Calculated properties

crystal & symmetry & system & method & AMSET n-type PF_best/PF_worst at 900 K and the optimal doping for the best axis & ZT at optimal n-type doping (T = 900 K, assumed κL) & conduction-band deformation potential [eV] & electronic relative permittivity εel provided to AMSET \\
\hline
Ag3Se4Ta & #215 & temperature: 900, carriers: electrons, doping: 19 & r2SCAN & 1.0 & 0.57 & 2.7 & 5.2 \\